Simulation summary

With r2SCAN, we obtain for In₅Hf₄Sc [#123] a g(EF) of 0.54 per eV per atom.
With r2SCAN, we obtain for PdCo₂Y₃ [#123] a g(EF) of 0.39 per eV per atom.